Simulation summary

Task: estimate the r²SCAN result for an In atom (bonded to 5 O at 2.05 to 2.34 Å) in amorphous indium-gallium oxide (2:1 In:Ga) (defect-free, quenched sample 3) (remark: such values missed their lab check, which had only other elements; a learned potential made the glass).
Answer: ¹¹⁵In C_Q -260 MHz and quadrupolar asymmetry parameter η_Q 0.79

Task: estimate the HSE06 on r2SCAN geometries result for an In atom (neighbours O at 2.09, 2.10, 2.11, 2.14, 2.19 and 2.63 Å; nearest metal In at 3.22 Å; 3.15 Å from the defect) at interstitial H (charge +1; as a hydroxyl; nearest metals Ga at 2.5 Å, In at 2.5 Å, In at 2.6 Å, In at 2.6 Å and In at 3.1 Å) in amorphous indium-gallium oxide (3:1 In:Ga) (remark: such values missed their lab check, which had only other elements; a learned potential made the glass).
Answer: ¹¹⁵In C_Q 180 MHz and quadrupolar asymmetry parameter η_Q 0.25

Task: estimate the r²SCAN result for an In atom (bonded to 6 O; to 5 O without the defect; 3.64 Å from the defect) at interstitial H (charge -1; as H on metal; nearest metals Ga at 1.7 Å, In at 1.9 Å, Ga at 3.0 Å, Ga at 3.3 Å and In at 3.3 Å) in amorphous indium-gallium oxide (1:2 In:Ga) (remark: such values missed their lab check, which had only other elements; a learned potential made the glass; usually not the lowest form at this charge; the sign means little, as η is near 1).
Answer: ¹¹⁵In C_Q 126 MHz and quadrupolar asymmetry parameter η_Q 0.97

Q: What does r²SCAN give for an In atom (bonded to 5 O at 2.11 to 2.18 Å) in amorphous In-Ga-Zn oxide (In:Ga:Zn = 3:1:1) (defect-free, quenched sample 8) (remark: such values missed their lab check, which had only other elements; a learned potential made the glass)?
A: The ¹¹⁵In C_Q is 229 MHz and the quadrupolar asymmetry parameter η_Q is 0.06.

Q: What does HSE06 on r2SCAN geometries give for an In atom (bonded to 6 O; 2.63 Å from the defect) at interstitial H (charge -1; as a hydroxyl; nearest metals Zn at 2.6 Å, Zn at 2.6 Å, In at 2.6 Å, In at 2.8 Å and In at 2.8 Å) in amorphous indium gallium zinc oxide with an atomic ratio of In:Ga:Zn = 2:1:3 (remark: such values missed their lab check, which had only other elements; a learned potential made the glass; it may ionize in a larger cell; metals trap two of the electrons, and in HSE06 such forms are almost never as stable as charge +1; includes a lasting rearrangement of the glass)?
A: The ¹¹⁵In C_Q is 153 MHz.

Q: What does HSE06 on r2SCAN geometries give for an In atom (bonded to 5 O at 2.00 to 2.29 Å) in amorphous indium-zinc oxide (5:1 In:Zn) (defect-free, quenched sample 5) (remark: such values missed their lab check, which had only other elements; a learned potential made the glass)?
A: The ¹¹⁵In C_Q is -331 MHz.

Q: What does LAK on r2SCAN geometries give for an In atom (with a share of the trapped electrons; neighbours O at 2.06, 2.16 and 2.19 Å; nearest metal Ga at 2.66 Å; 1.88 Å from the defect) at an O vacancy holding one H (charge -1; as H on metal; the missing O was bonded to 1 In, 1 Ga and 1 Zn; nearest metals Ga at 1.5 Å, In at 1.9 Å, Zn at 2.4 Å, Ga at 3.4 Å and Ga at 3.6 Å) in amorphous In-Ga-Zn oxide (In:Ga:Zn = 2:1:1) (remark: such values missed their lab check, which had only other elements; a learned potential made the glass; it may ionize in a larger cell; metals trap two of the electrons, and in HSE06 such forms are almost never as stable as charge +1)?
A: The ¹¹⁵In C_Q is -276 MHz and the quadrupolar asymmetry parameter η_Q is 0.34.

Task: estimate the LAK on r2SCAN geometries result for an In atom (bonded to 6 O; 3.52 Å from the defect) at interstitial H (charge +1; as a hydroxyl; nearest metals Zn at 2.4 Å, Zn at 2.5 Å, In at 2.6 Å, Ga at 2.6 Å and Ga at 2.8 Å) in amorphous indium gallium zinc oxide with an atomic ratio of In:Ga:Zn = 4:1:1 (remark: such values missed their lab check, which had only other elements; a learned potential made the glass).
Answer: ¹¹⁵In C_Q -101 MHz

Task: estimate the HSE06 on r2SCAN geometries result for an In atom (bonded to 5 O; to 6 O without the defect; 2.59 Å from the defect) at an O vacancy (charge +2; the missing O was bonded to 4 In; nearest metals In at 2.3 Å, In at 2.4 Å, In at 2.5 Å, In at 2.6 Å and Ga at 3.5 Å) in amorphous indium gallium zinc oxide with an atomic ratio of In:Ga:Zn = 3:1:2 (remark: such values missed their lab check, which had only other elements; a learned potential made the glass).
Answer: ¹¹⁵In C_Q 225 MHz

Q: What does LAK on r2SCAN geometries give for an In atom (bonded to 6 O; 2.61 Å from the defect) at interstitial H (charge +1; as a hydroxyl; nearest metals Ga at 2.3 Å, In at 2.6 Å, Ga at 2.7 Å, In at 2.9 Å and In at 2.9 Å) in amorphous indium-gallium oxide (1:5 In:Ga) (remark: such values missed their lab check, which had only other elements; a learned potential made the glass)?
A: The ¹¹⁵In C_Q is -155 MHz.

Q: What does LAK on r2SCAN geometries give for an In atom (with a share of the trapped electrons; neighbours O at 2.14, 2.20, 2.25, 2.26 and 2.27 Å; nearest metal Ga at 2.81 Å; 2.0 Å from the defect) at an O vacancy with one H 3.9 Å away (charge -1; as H on metal; the missing O was bonded to 1 In, 2 Ga and 1 Zn; the metals nearest to the vacant site are Ga at 1.8 Å, In at 2.0 Å, In at 2.2 Å, Zn at 2.5 Å and In at 3.2 Å) in amorphous indium gallium zinc oxide with an atomic ratio of In:Ga:Zn = 1:2:1 (remark: such values missed their lab check, which had only other elements; a learned potential made the glass; the structure isn't a minimum in HSE06; metals trap two of the electrons, and in HSE06 such forms are almost never as stable as charge +1; the sign means little, as η is near 1)?
A: The ¹¹⁵In C_Q is 105 MHz and the quadrupolar asymmetry parameter η_Q is 0.90.

Task: estimate the LAK on r2SCAN geometries result for an In atom (with a share of the trapped electrons; neighbours O at 2.03, 2.15 and 2.17 Å; nearest metal Zn at 2.50 Å; 1.77 Å from the defect) at an O vacancy with one H 3.4 Å away (charge -1; as H on metal; the missing O was bonded to 4 Zn; the metals nearest to the vacant site are In at 1.8 Å, Zn at 1.9 Å, Zn at 1.9 Å, Zn at 2.7 Å and Zn at 3.1 Å) in amorphous In-Zn oxide (In:Zn = 1:3) (remark: such values missed their lab check, which had only other elements; a learned potential made the glass; it may ionize in a larger cell; metals trap two of the electrons, and in HSE06 such forms are almost never as stable as charge +1).
Answer: ¹¹⁵In C_Q -385 MHz and quadrupolar asymmetry parameter η_Q 0.61

Q: What does r²SCAN give for an In atom (bonded to 5 O and 1 H; to 6 O without the defect; 2.09 Å from the defect) at an O vacancy with one H 3.3 Å away (charge -1; as H on metal; the missing O was bonded to 1 In and 2 Ga; the metals nearest to the vacant site are In at 1.5 Å, Ga at 1.7 Å, Ga at 2.7 Å, Ga at 3.5 Å and In at 3.7 Å) in amorphous indium-gallium oxide (1:1 In:Ga) (remark: such values missed their lab check, which had only other elements; a learned potential made the glass; metals trap two of the electrons, and in HSE06 such forms are almost never as stable as charge +1)?
A: The ¹¹⁵In C_Q is 215 MHz and the quadrupolar asymmetry parameter η_Q is 0.55.

Q: What does r²SCAN give for an In atom (bonded to 5 O at 2.06 to 2.22 Å) in amorphous indium gallium zinc oxide with an atomic ratio of In:Ga:Zn = 2:3:1 (defect-free, quenched sample 4) (remark: such values missed their lab check, which had only other elements; a learned potential made the glass; the sign means little, as η is near 1)?
A: The ¹¹⁵In C_Q is 137 MHz and the quadrupolar asymmetry parameter η_Q is 0.94.

Task: estimate the LAK on r2SCAN geometries result for an In atom (bonded to 5 O; to 6 O without the defect; 2.33 Å from the defect) at an O vacancy (charge 0; the missing O was bonded to 3 In; nearest metals In at 1.9 Å, In at 2.0 Å, In at 2.3 Å, In at 2.5 Å and In at 3.4 Å) in non-crystalline In₂O₃ (remark: such values missed their lab check, which had only other elements; a learned potential made the glass; it may ionize in a larger cell; includes a lasting rearrangement of the glass; the sign means little, as η is near 1).
Answer: ¹¹⁵In C_Q 204 MHz

Q: What does r²SCAN give for an In atom (bonded to 5 O at 2.03 to 2.22 Å) in amorphous indium gallium zinc oxide with an atomic ratio of In:Ga:Zn = 10:1:1 (defect-free, quenched sample 6) (remark: such values missed their lab check, which had only other elements; a learned potential made the glass)?
A: The ¹¹⁵In C_Q is 199 MHz and the quadrupolar asymmetry parameter η_Q is 0.65.